When GdScO3 in its perovskite form ((001) film at -2% biaxial strain, space group P21/m, pseudocubic axes a ≤ b) is calculated with PBEsol on r2SCAN+rVV10 geometries (remark: not checked against measurements), the avg. Gd Born effective charge (BEC, aa component) is 4.03 e, the mean Born charge of gadolinium in the b direction is 3.54 e, the avg. Gd Born effective charge (BEC, cc component) is 4.06 e, the avg. Sc Born effective charge (BEC, aa component) is 4.17 e, the mean Born charge of scandium in the b direction is 3.95 e and the avg. Sc Born effective charge (BEC, cc component) is 4.00 e.